Simulation summary

Compound; Space group; Functional; Theoretical electronic band gap [eV]
monoclinic beryllium metaphosphate (BeP2O6); C2; PBE0; 8.87